First-principles data

Task: estimate the r²SCAN + T-matrix and Boltzmann transport result for Sn on As's site in cubic BAs in F-43m (charge -1, no free-carrier scattering, 1e20 defects/cm³) (remark: this method missed its lab check on dopants that give free carriers).
Answer: mean phonon-defect scattering rate (1.5 THz) 0.12 ns⁻¹, mean phonon-defect scattering rate (2 THz) 0.48 ns⁻¹, mean phonon-defect scattering rate (3 THz) 6.2 ns⁻¹, mean phonon-defect scattering rate (4 THz) 82 ns⁻¹, mean phonon-defect scattering rate (6 THz) 41 ns⁻¹ and mean phonon-defect scattering rate (8 THz) 28 ns⁻¹

Task: estimate the PBEsol (partly with r²SCAN force constants) + T-matrix and Boltzmann transport result for antimony replacing boron (Sb_B) in c-BN (q = +1, 1 unpaired spin, defect density 1e20 cm⁻³, without phonon-carrier scattering) (remark: the same calculation in r2SCAN missed its lab check on dopants that give free carriers; the defect's scattering is probably a little low; leaves out scattering by the defect's spin or reorientation; from a small supercell, whose images affect the defect strongly).
Answer: mean phonon-defect scattering rate (3 THz) 16 ns⁻¹, mean phonon-defect scattering rate (4 THz) 240 ns⁻¹, mean phonon-defect scattering rate (6 THz) 160 ns⁻¹, mean phonon-defect scattering rate (8 THz) 68 ns⁻¹, mean phonon-defect scattering rate (12 THz) 100 ns⁻¹ and mean phonon-defect scattering rate (16 THz) 140 ns⁻¹